| Crystal | Case | Functional | Polar emission angle of HfBrO₂ on clearing the surface [deg] | E_trans,∥(HfBrO₂) on clearing the surface [eV] | Internal kinetic energy of HfBrO₂ at the moment of escape [eV] | E_kin of the slab at the instant the ejected HfBrO₂ clears the surface [eV] | Δr_max of the slab atoms as the ejected HfBrO₂ comes clear [Å] |
|---|---|---|---|---|---|---|---|
| reconstructed, initially unterminated m-HfO₂(001) with 2 Br substituting for each O (0.9 per nm²) | recoil ejection of HfBr from the surface, kick along the outward normal to the group HfBr as a whole with ligands that it shared with its neighbours, which has 4 Hf-O and 1 Hf-Br bonds to the surface and whose Hf lies 1.93 Å below the highest atom, 1.06 nm² cell at 0 K, one trajectory after a recoil of 22.05 eV | r2SCAN molecular dynamics | 39 | 1.47 | 0.81 | 2.81 | 0.55 |